Computed values

HSE06 run on α-Al2O3, Rh incorporated on the Al sublattice, charge -1, spin 1/2, about C1 symmetry, nucleus: O with 4 Al at 1.81 to 2.01 Å, 4.27 Å from the atom with the most spin finished: isotropic ¹⁷O hyperfine coupling a = -4.18 MHz, axial ¹⁷O hyperfine coupling b (A∥ = a + 2b) = -0.63 MHz, net spin on the atom (in its Voronoi cell) = 0.004 electrons, net p spin on the atom (in its PAW sphere) = 0.002 electrons